Computed values

compound	symmetry	system	theory	remark	E_form [eV]
orthorhombic Au2PbP2	Cmcm, no. 63	neutral phosphorus on the gold site (3-fold site), 30 atoms per supercell, pure elements as reference	PET-OMAD-S (machine-learned potential)	-	0.91
trigonal Ga5AlAs6	P3m1, no. 156	neutral arsenic on the gallium site (site 5 of 5), 36 atoms per supercell, pure elements as reference	DFT (PBE)	-	1.76
rhombohedral Ge3Si11	R3m, no. 160	neutral vacancy on the silicon sublattice (site 9 of 11), 42-atom simulation cell, Si-rich chemical potentials	SCAN	doubtful: it includes the strain energy of another functional's geometry	3.20
orthorhombic In2Ga4P3Sb3	Pmm2, no. 25	neutral interstitial oxygen atom, 24 atoms per supercell, pure elements as reference	DFT (PBE)	doubtful: it includes the strain energy of another functional's geometry	-1.61
6H-GeC	P63mc	neutral C-on-Ge antisite (site 1 of 3), 36-atom cell, C-rich	PET-OMAD-S (machine-learned potential)	-	3.19
rhombohedral ZrTiN2	R-3m, no. 166	neutral vacancy on the titanium sublattice, 28 atoms per supercell, pure elements as reference	optB88-vdW	doubtful: it includes the strain energy of another functional's geometry	3.13
tetragonal Pt3Ni3Sb2	P-4m2, no. 115	neutral vacancy on the antimony sublattice (next to 8 Ni and 4 Pt), 32 atoms per supercell, pure elements as reference	PET-MAD-S 1.6 (machine-learned potential)	-	1.61
monoclinic PdSeS	P2_1/c, no. 14	neutral vacancy on the selenium sublattice, 24 atoms per supercell, pure elements as reference	PW91	doubtful: it includes the strain energy of another functional's geometry	0.97
trigonal BiSbTe2	P3m1, no. 156	neutral antimony interstitial, 36 atoms per supercell, pure elements as reference	DFT-LDA	doubtful: it includes the strain energy of another functional's geometry	2.19
lautite (CuAsS)	-	neutral copper on the sulfur site, 24 atoms per supercell, pure elements as reference	PET-MAD-S 1.6 (machine-learned potential)	-	2.70
SnGe5N8	Pm	neutral Ge vacancy (site 1 of 5), 28-atom cell, from the pure elements	MACE-MPA-0 (machine-learned potential)	-	8.18
hexagonal WMoS2Te2	P-6m2, no. 187	neutral sulfur on the tungsten site, 24 atoms per supercell, pure elements as reference	r²SCAN+rVV10	doubtful: it includes the strain energy of another functional's geometry	4.78
trigonal GeSi2C2Sn	P3m1, no. 156	neutral vacancy on the germanium sublattice (site 1 of 2), 48 atoms per supercell, pure elements as reference	PET-OMat-S (machine-learned potential)	-	-0.11
triclinic W4S5Se3	P1, no. 1	neutral vacancy on the tungsten sublattice (site 1 of 4), 24 atoms per supercell, pure elements as reference	DFT-LDA	doubtful: it includes the strain energy of another functional's geometry	5.37
PdGa2Al2Ge	R3m	neutral Ge-on-Pd antisite, 24-atom cell, from the pure elements	PET-OMAD-S (machine-learned potential)	-	2.26
trigonal Cd3SeTe2	P3m1, no. 156	neutral vacancy on the selenium sublattice, 24 atoms per supercell, pure elements as reference	PET-OMat-S+D3(BJ) (machine-learned potential)	-	2.56